Calculated properties

Calculations on InLi3S2 (space group Cmme) with revPBE+D3(BJ) yield a volume of 26.9 Å³/atom.
Calculations on wurtzite CdS (+2% biaxial strain parallel to (10-10)) with PBEsol yield an energy relative to the unstrained cell of 4.560 meV/atom and a mean in-plane stress, positive in tension of 1.622 GPa.